DFT results

When SnS2 (space group Fd-3m) (-2.4% uniaxial strain along [001]) is calculated with LDA, the lowest zone-center optical phonon frequency (negative if imaginary) is 57.94 1/cm.